First-principles data

formula & symmetry & system & method & remark & result \\
\hline
Cd2SnGeP4 & I-4 & - & r2SCAN meta-GGA & - & hole conductivity effective mass (directional harmonic mean) 0.186 mₑ \\
CsTiO$_6$I & C2, monoclinic & - & r2SCAN meta-GGA & doubtful & hole conductivity effective mass (directional harmonic mean) 2.557 mₑ \\
Te$_2$SeO$_7$ & Pmn2$_1$, orthorhombic & - & r2SCAN+D3(BJ) & - & hole conductivity effective mass (directional harmonic mean) 1.611 mₑ \\
MgPSe$_3$ & R$\bar{3}$, rhombohedral & 2D slab, 2 layers & r2SCAN+D3(BJ) & - & hole conductivity effective mass (directional harmonic mean) 0.564 mₑ \\
cubic potassium silicofluoride & - & - & BLYP & doubtful & hole conductivity effective mass (directional harmonic mean) 6.777 mₑ \\
Ge$_2$SeO$_3$ & P2$_1$, monoclinic & - & DFT (PBEsol) & doubtful & hole conductivity effective mass (directional harmonic mean) 3.869 mₑ \\
NaGeP & P6$_3$mc, hexagonal & - & r2SCAN meta-GGA & - & hole conductivity effective mass (directional harmonic mean) 0.440 mₑ \\
Mg$_2$Al$_2$Se$_3$Te$_2$ & P$\bar{3}$m1, trigonal & 2D slab, 1 layer & GAM & - & hole conductivity effective mass (directional harmonic mean) 0.517 mₑ \\
Ca$_2$Zn$_2$AsPH$_2$ & Cm, monoclinic & - & r2SCAN meta-GGA & - & hole conductivity effective mass (directional harmonic mean) 0.400 mₑ; mixing energy relative to CaZnPH and CaZnAsH in the P63mc structure 1.867 meV atom⁻¹ \\
Ca$_5$MgTe$_4$S$_2$ & C2/m, monoclinic & - & r2SCAN+D3(BJ) & - & hole conductivity effective mass (directional harmonic mean) 0.388 mₑ \\
LiAl$_2$In$_3$S$_4$Se$_4$ & P$\bar{4}$, tetragonal & - & SCAN+rVV10 & - & hole conductivity effective mass (directional harmonic mean) 1.286 mₑ \\
SrMg$_5$P$_4$ & P$\bar{3}$m1, trigonal & - & r2SCAN meta-GGA & - & hole conductivity effective mass (directional harmonic mean) 0.364 mₑ \\